Q: What does r2SCAN + transition-state theory give for H interstitial in 3:1:2 (In:Sn:Zn) amorphous In-Sn-Zn oxide (mean over samples) (remark: a learned potential made the glass; the activation energy is too high, to judge by measurements on In-Ga-Zn oxides)?
A: The log10(D [cm²/s]) (q = +1, T = 100 °C) is -16.7, the log10(D [cm²/s]) (q = +1, T = 200 °C) is -13.6, the log10(D [cm²/s]) (q = +1, T = 300 °C) is -11.6 and the log10(D [cm²/s]) (q = +1, T = 400 °C) is -10.2.

Task: estimate the DFT-HSE06 result for an aluminum dopant on a gallium site complexed with a cadmium dopant on a gallium site in wurtzite GaN (charge 0, spin 1/2, about Cs symmetry, nucleus: Ga with 4 N at 1.94 to 1.95 Å, 3.52 Å from the atom with the most spin) (remark: the isotropic part lacks core polarization).
Answer: smallest-magnitude principal value of the ⁶⁹Ga hyperfine tensor -13.8 MHz, ⁶⁹Ga A-tensor eigenvalue of intermediate magnitude -14.9 MHz and ⁶⁹Ga A-tensor eigenvalue of largest magnitude -15.0 MHz

Q: What does rev-vdW-DF2 give for an ordered monolayer of the thiol C4H10S (R-SH → RS* + H*, R = butyl, H* on a surface anion) on bare tetragonal SrTiO3(001), SrO-ended (4.95 molecules per nm², 3 per cell) (remark: this kind of calculation missed its lab check; protons moved, so the layer isn't quite the equation's product)?
A: The film thickness from the topmost atom of the uncoated substrate to the topmost atom of the monolayer, ignoring hydrogen is 7.2 Å.

Task: estimate the DFT-r2SCAN result for the 12 O atoms (those within 4 Å of the defect) at an O vacancy (charge +2; the missing O was bonded to 2 Ga and 1 Zn; nearest metals Zn at 2.5 Å, Ga at 2.9 Å, Ga at 2.9 Å, Zn at 2.9 Å and Ga at 3.1 Å) in amorphous Ga-Zn oxide (Ga:Zn = 1:1) (remark: not checked against measurements; a learned potential made the glass; includes a lasting rearrangement of the glass; without the cell's charged background, about 0.2 eV higher per unit of positive charge).
Answer: mean O 1s binding energy shift in the initial-state approximation, relative to the same atoms without the defect 0.04 eV

Task: estimate the DFT-r2SCAN result for the Si-Ti complex formed by replacing two Cu atoms with one Si and one Ti in Cu (Fm-3m, cubic) (108-site supercell, 2.63 Å apart, on lattice sites 2.53 Å apart, sharing 4 host neighbours).
Answer: minimum Ti-Cu distance 2.55 Å and displacement of Ti from the ideal lattice site 0.02 Å

Task: estimate the DFT-r2SCAN result for vacancy-mediated migration of platinum in Mo3Si (Pm-3n, cubic) (on Mo's site, paired with a vacancy of Mo).
Answer: Q_Bader(Pt), lowest-energy state -1.03 e, magnetic moment of Pt in the lowest-energy state 0 μB, ground-state relaxation volume -6.5 Å³, nearest platinum-silicon separation in the lowest-energy state 2.53 Å and nearest platinum-molybdenum separation in the lowest-energy state 2.73 Å

Task: estimate the HSE06 (partly with r2SCAN force constants) + T-matrix and Boltzmann transport result for interstitial arsenic in zinc-blende BP (F-43m, cubic) (charge +1, no free-carrier scattering, 1e20 defects/cm³) (remark: the same calculation in r2SCAN missed its lab check on dopants that give free carriers; from a small supercell, whose images affect the defect strongly).
Answer: k_L (T = 200 K) 189 W/mK, k_L (T = 400 K) 101 W/mK and k_L (T = 600 K) 75.8 W/mK

Q: What does DFT-PBEsol give for NbAl3 (I4/mmm, tetragonal) (D022 structure, under a constant hydrostatic pressure of 8 GPa)?
A: The lattice constant a is 3.759 Å and the cell length c is 8.408 Å.

Q: What does DFT-r2SCAN give for a sulfur dopant on an oxygen site complexed with a silicon dopant on a hafnium site in monoclinic HfO2 (charge 0, on the O site with 4 Hf at 2.14 to 2.25 Å, atom: S with 1 Si at 2.20 Å, 3 Hf at 2.50 to 2.61 Å and 4 O at 2.66 to 2.84 Å, part of the defect)?
A: The ground-state Bader charge of S is -1.21 e.

Q: What does DFT-r2SCAN give for an O atom (bonded to 2 In and 2 Zn; 2.52 Å from the defect) at an O vacancy holding two H (charge 0; as two H on metals; the missing O was bonded to 3 In and 1 Zn; nearest metals In at 2.0 Å, Zn at 2.3 Å, In at 2.5 Å, In at 2.5 Å and Zn at 2.6 Å) in a-InGaZnO (In:Ga:Zn = 2:1:3) (remark: such values missed their lab check; a learned potential made the glass)?
A: The NQCC C_Q for ¹⁷O is -2.12 MHz and the EFG asymmetry parameter η is 0.12.

Task: estimate the DFT-HSE06 result for a gallium dopant on a magnesium site complexed with a nitrogen dopant on an oxygen site in rock-salt MgO (charge -1, spin 1/2, about C4v symmetry, nucleus: Mg with 6 O at 1.97 to 2.12 Å, 4.46 Å from the atom with the most spin) (remark: this charge is never the stable one; the isotropic part lacks core polarization).
Answer: magnesium-25 hyperfine interaction along the principal axis of weakest coupling -9.20 MHz, ²⁵Mg HFC principal component A_ii (middle in magnitude) -9.20 MHz and ²⁵Mg HFC principal component A_ii (largest in magnitude) -10.5 MHz

Q: What does r2SCAN on HSE06 geometries give for a platinum dopant on a silicon site in 4H-SiC (P6_3mc, hexagonal) (4H polytype, charge -1, spin 3/2, on the hexagonal site of Si, about C3v symmetry, nucleus: Si with 4 C at 1.84 to 1.90 Å, 3.11 Å from the atom with the most spin, mean of 3 alike) (remark: the isotropic part lacks core polarization)?
A: The ²⁹Si Fermi contact term is -3.84 MHz and the anisotropic ²⁹Si hyperfine constant b (A∥ = a + 2b) is -0.45 MHz.

Task: estimate the DFT-HSE06 result for La on Hf's site next to W on Hf's site in HfZrO4 (Pc) (polar orthorhombic phase, Hf and Zr in alternate (001) planes, charge -1, spin 1, about C1 symmetry, nucleus: W with 7 O at 2.02 to 2.19 Å, part of the defect and with the most spin).
Answer: atomic spin population (Voronoi partitioning) 1.515 electrons, s contribution to the site's PAW-sphere spin magnetisation 0.070 electrons, p-orbital spin population in the atom's PAW sphere 0.005 electrons, d-orbital spin population in the atom's PAW sphere 1.448 electrons and f-orbital spin population in the atom's PAW sphere 0.001 electrons

Task: estimate the r2SCAN+rVV10 on rescaled rev-vdW-DF2 geometries result for inward diffusion of S at the Si-terminated tetragonal MoSi2(112) surface (1.2 S atoms/nm², from its most stable site up to 2.15 Å deep to that 2.15 to 4.3 Å deep) (remark: not checked against measurements; metastable, as a structure with a displaced host atom lies over 1 eV lower; the saddle leads to a state with a displaced host atom; not the effective barrier, as the route passes a lower minimum that would trap the atom).
Answer: energy of the saddle point relative to the starting site, without zero-point energy 2.46 eV

Task: estimate the r2SCAN+rVV10 result for initially bare CoSi2(111), ending in a Si-Co-Si trilayer, after adsorbing 0.9 S per nm² (1.10 nm² cell).
Answer: φ 5.41 eV and work function shift with respect to the unmodified surface 0.08 eV

Task: estimate the HSE06 on r2SCAN geometries result for a Ga atom (neighbours O at 1.85, 1.88, 1.89, 1.97 and 2.04 Å; nearest metal Zn at 2.85 Å; 3.62 Å from the defect) at an O vacancy (charge +1; the missing O was bonded to 2 Ga and 1 Zn; nearest metals Ga at 1.6 Å, Zn at 1.8 Å, Ga at 3.1 Å, Zn at 3.3 Å and Ga at 3.5 Å) in amorphous oxide of Ga and Zn in the atomic ratio 2:1 (remark: not checked against measurements; a learned potential made the glass; this method's Ga and In couplings were 30 to 70% too small in two measured radicals; the isotropic part lacks core polarization; this form is never the stable one in HSE06).
Answer: isotropic hyperfine parameter for ⁶⁹Ga 33.6 MHz, ⁶⁹Ga principal hyperfine coupling (smallest in magnitude) 31.7 MHz, intermediate-magnitude principal component of the gallium-69 hyperfine interaction 33.0 MHz and largest-magnitude principal component of the gallium-69 hyperfine interaction 36.0 MHz

Task: estimate the DFT-r2SCAN result for the B-F pair, with B interstitial and F substituting off-center for Mo, in Mo (Im-3m, cubic) (108-site supercell, 1.47 Å apart, sharing no host neighbours, B beside 5 Mo, F beside 5 Mo) (remark: not checked against measurements; may include binding to the vacancy beside F; the interaction reaches far, so further shells and periodic images may matter).
Answer: binding energy (positive for attraction) 1.747 eV

Q: What does HSE06 on r2SCAN geometries give for AlSb (F-43m) with S replacing 3.12% of the Sb atoms (5.4×10²⁰ cm⁻³) (periodic array of neutral dopants, at the undoped r2SCAN+rVV10 lattice, no spin-orbit coupling) (remark: not checked against measurements; its carriers are neither clearly free nor bound)?
A: The calculated mean energy of the in-gap impurity band above the valence band maximum is 1.71 eV, the calculated E_bottom(in-gap impurity band) − E_V is 1.33 eV, the calculated upper edge of the in-gap impurity band relative to the VBM is 1.82 eV, the proportion of in-gap impurity band states occupied by electrons is 50 %, the proportion of the impurity-induced gap states residing on sulfur is 10 % and the fraction of the in-gap impurity band localized on the nearest neighbors of S is 22 %.

Q: What does r2SCAN on r2SCAN+rVV10 geometries give for a free-standing (01-12) film of 8 cation layers cut from α (corundum, R-3c) Al2O3 (indexed on a 4.8 × 4.8 × 13.0 Å cell, with 1 × (O replaced by 2 Cl) on each face per 24 Å² cell) (remark: not checked against measurements)?
A: The γ_surf (mean of both faces, relative to the crystal and free HCl and H2O at 0 K) is 1.42 J/m2, the E_rel (ref. bulk α corundum R-3c + free HCl + free H2O, T = 0 K) is 268.9 meV per cation, the ΔE_rxn per O exchanged for 2 Cl (clean-slab reference, HCl consumed, H2O formed, negative if favored) is -0.813 eV and the vacuum-level difference ΔE_vac between the two sides (absolute value) is 0.01 eV.

Task: estimate the DFT-HSE06 result for Ga_Si near the Si3N4/GaN polar-face interfaces (2.6 Å into the amorphous Si3N4 from interface 1, the Ga face, (0001), of GaN against Si3N4, at a site bonded to 4 N) (remark: one site in one model; the glass itself may hold the carrier; the defect moves or rebonds away from this site; this method missed its lab check).
Answer: E(0/-1) − E_V, with E_V of GaN 0.82 eV, trap depth below the GaN conduction band edge, 0/-1 transition 2.39 eV, (0/-1) charge transition level above the VBM of amorphous Si3N4 0.37 eV and E_CBM(a-Si3N4) − ε(0/-1) 4.08 eV

Task: estimate the LC-ωPBE-D3(BJ)/SMD//B3LYP-D4 result for the wet-etch step in which the Ge-O bond of the SiGe oxide model Ge(OH)F2-OSiH3 is acid-hydrolyzed with aqueous H3O⁺ (3 further explicit waters, etchant at 1 mol/L, associative path) (remark: this method missed its lab check; probably too high, as the hydronium must stay beside the bond).
Answer: Gibbs free energy barrier at 25 °C (largest rise from the reactants or any preceding minimum) 55.9 kJ/mol and log10 of the reaction rate per bond in 1/s from the Eyring equation at 25 °C with 1 M etchant 3.0

Q: What does HSE06 (relaxed in HSE06) give for Cl on O's site in amorphous InGaZnO4 (at an O site originally bonded to Zn at 1.97 Å, Ga at 2.01 Å, In at 2.11 Å, In at 2.54 Å) (remark: a learned potential made the glass; not checked against measurements; one site in one model)?
A: The Fermi level, counted upwards from the conduction band minimum, at which the ion takes two electrons and parts into a neutral O vacancy and a distant ion (charge +1) is 0.11 eV.

Task: estimate the ωB97M-V/SMD//B3LYP-D4 result for the aqueous reaction Si(NHSiH3)(OH)2-NHSiH3 + HF + H3O⁺ (Si–N cleavage, silicon nitride cluster model) (3 further explicit waters, etchant at 1 mol/L, its parts already together, associative path) (remark: this method missed its lab check; rough, as its top isn't a saddle; ωB97M-V's Si-N barriers are far below those from measured etch rates).
Answer: contribution of the gas-phase electronic energy to Δ‡G at T = 25 °C 87.4 kJ/mol, implicit solvation contribution to the free energy barrier at 25 °C -35.1 kJ/mol, zero-point component ΔE_ZPE of the Gibbs activation energy at 25 °C -15.2 kJ/mol, thermal enthalpy term in the activation free energy at 25 °C 2.4 kJ/mol and -TΔS term in the Gibbs free energy barrier at 25 °C -7.0 kJ/mol

Q: What does r2SCAN+rVV10 on rev-vdW-DF2 geometries give for an ordered monolayer of the sulfonic acid C18H38O3S (R-SO3H → RSO3* + ½ H2, R = octadecyl) on Ir(111) (clean surface) (remark: this kind of calculation missed its lab check)?
A: The packing density with the lowest energy per molecule among 3.93, 4.49 and 5.24 is 4.49 molecules/nm².